Calculated properties

* GaCrSiO5 [Pnma]: r2SCAN frequency of the lowest Γ-point optical mode 98 cm^-1
* gadolinium aluminate perovskite: r2SCAN frequency of the lowest Γ-point optical mode 96 cm^-1
* Gd2MgZrO6 [P2_1/c]: r2SCAN frequency of the lowest Γ-point optical mode 79 cm^-1